Calculated properties

crystal & method & remark & result \\
\hline
CuI, doped with 10^17 cm⁻³ Na, grown at 350 °C with anion share 0.7 & VASP (PBEsol with hybrid band edges) & - & log10 hole carrier concentration (cm-3) 19.07; acceptor ionization energy EA 0.150 eV; common logarithm of the solubility per cubic centimeter 17.27; supersaturation of the dopant -0.0338 eV \\
WS2, doped with 10^18 cm⁻³ Nb, grown at 1100 °C with anion share 0.65 & our DFT code (r2SCAN) & - & log10 hole carrier concentration (cm-3) 17.55; acceptor ionization energy EA 0.110 eV; common logarithm of the solubility per cubic centimeter 20.78; supersaturation of the dopant -1.38 eV \\
4H-SiC, doped with 10^18.4 cm⁻³ Al, grown at 1500 °C with anion share 1 & VASP (PBEsol with hybrid band edges) & - & log10 hole carrier concentration (cm-3) 16.17; log₁₀(compensating charge density/cm⁻³) 14.03; supersaturation of the dopant -0.541 eV \\
SnSe (dopant: Na, doping density: 10^18.65/cm³, growth: 430 °C at anion share 1) & HSE (33% exact exchange) defect energies in mass action & - & log10 hole carrier concentration (cm-3) 18.87; log₁₀(compensating charge density/cm⁻³) 13.64; common logarithm of the solubility per cubic centimeter 19.36; supersaturation of the dopant -0.167 eV \\
BAs (dopant: Be, doping density: 10^19.43/cm³, growth: 700 °C at anion share 0.25) & our DFT code (r2SCAN) & - & log10 hole carrier concentration (cm-3) 19.43; acceptor ionization energy EA 0.0464 eV; supersaturation of the dopant 0.170 eV \\
GaAs (dopant: Be, doping density: 10^19.72/cm³, growth: 1000 °C at anion share 0.7) & VASP (PBEsol with hybrid band edges) & - & log10 hole carrier concentration (cm-3) 19.71; log₁₀(compensating charge density/cm⁻³) 17.86; supersaturation of the dopant -0.400 eV \\
aluminum-doped germanium grown at 700 °C with a dopant concentration of 10^19.95 cm⁻³ & HSE (25% exact exchange in Si, 33% in Ge) defect energies in mass action & - & log10 hole carrier concentration (cm-3) 19.95; supersaturation of the dopant -0.296 eV \\
ZnTe (dopant: P, doping density: 10^19/cm³, growth: 700 °C at anion share 0.1) & VASP (PBEsol) & - & log10 hole carrier concentration (cm-3) 19.00; log₁₀(compensating charge density/cm⁻³) 13.02; common logarithm of the solubility per cubic centimeter 20.05; supersaturation of the dopant -0.437 eV \\
GaAs (dopant: Zn, doping density: 10^19.35/cm³, growth: 900 °C at anion share 0.55) & HSE (33% exact exchange) defect energies in mass action & - & log10 hole carrier concentration (cm-3) 19.35; log₁₀(compensating charge density/cm⁻³) 15.1; supersaturation of the dopant -0.383 eV \\
GaSe (dopant: Cd, doping density: 10^17.7/cm³, growth: 900 °C at anion share 1) & VASP (PBEsol with hybrid band edges) & - & log10 hole carrier concentration (cm-3) 16.43; log₁₀(compensating charge density/cm⁻³) 17.14; common logarithm of the solubility per cubic centimeter 17.95; supersaturation of the dopant -0.107 eV \\
gallium-doped germanium grown at 800 °C with a dopant concentration of 10^19.92 cm⁻³ & VASP (PBEsol) & - & log10 hole carrier concentration (cm-3) 19.92; common logarithm of the solubility per cubic centimeter 20.90; supersaturation of the dopant -0.690 eV \\
ZnTe doped to 10^20.2 cm⁻³ with phosphorus, grown at 825 °C in 10^−1 bar of hydrogen with the anion chemical potential a fraction 0.3 of the way from the anion-poor to the anion-rich limit, and subsequently annealed at 500 °C & VASP (PBEsol with hybrid band edges) & - & log10 hole carrier concentration (cm-3) 20.07; common logarithm of the solubility per cubic centimeter 18.91; supersaturation of the dopant 0.551 eV \\
tantalum-doped MoS2 containing 30 mol% WS2, with a dopant concentration of 10^20.7 cm⁻³, after growth in 10^−4 bar of hydrogen at 1100 °C and anion share 1 followed by annealing at 675 °C & our DFT code (r2SCAN) & hydrogen from H2 or its compound with the anion, whichever gives it the lower chemical potential & log10 hole carrier concentration (cm-3) 20.70; acceptor ionization energy EA 0.102 eV; supersaturation of the dopant 0.0485 eV \\
aluminum-doped 4H-SiC with a doping concentration of 10^17.7 cm⁻³, annealed at 1200 °C after growth at 1550 °C, an anion share of 1 and a hydrogen pressure of 10^−1 bar & VASP (PBEsol with hybrid band edges) & hydrogen from H2 or its compound with the anion, whichever gives it the lower chemical potential & log10 hole carrier concentration (cm-3) 15.69; log₁₀(compensating charge density/cm⁻³) 12.62; common logarithm of the solubility per cubic centimeter 19.36; supersaturation of the dopant -1.10 eV \\